Calculated properties

reaction H2O* → OH* + H* on Ru(10-15) precovered with 2.2 TMM per nm², 1.35 nm² cell, tmm: trimethylenemethane by rev-vdW-DF2 (remark: this method missed its lab check on clean surfaces' barriers; the layer has a lower arrangement that the search missed; counts from the reactant's rearranged layer; the search may have missed a lower arrangement of the layer) -> energy of the transition state less that on the clean surface, both relative to the gas 0.39 eV
the reaction CH3OH* → CH2OH* + H* on Rh(111) precovered with 1.9 (MeCp) per nm², 1.57 nm² cell by optB88-vdW//rev-vdW-DF2 (remark: the same calculation in rev-vdW-DF2 missed its lab check on clean surfaces' barriers; it binds differently on the clean surface; the clean surface's cell may differ in width) -> energy of the transition state less that on the clean surface, both relative to the gas 0.03 eV
chd* → cyclo[CH2CHCHCHCHCH]* + H* on the (110) facet of Mo precovered with 3.6 N(CH3)2 per square nanometre, 1.12 nm² cell, chd: 1,3-cyclohexadiene by RPBE//rev-vdW-DF2 (remark: the layer rearranges into a higher form than its reference, and a lower one may exist) -> energy of the transition state less that on the clean surface, both relative to the gas 2.37 eV
reaction Ni(iPr-amd)2* → Ni(iPr-amd)* + iPr-amd* on Al/Ni-terminated NiAl(110) precovered with 2.4 CH3 per nm², 1.64 nm² cell, iPr-amd: N,N'-diisopropylacetamidinate by optB88-vdW//rev-vdW-DF2 (remark: the same calculation in rev-vdW-DF2 missed its lab check on clean surfaces' barriers; the clean surface was searched harder than the layer; only an estimate, as no saddle converged; it binds differently on the clean surface) -> energy of the transition state less that on the clean surface, both relative to the gas 0.05 eV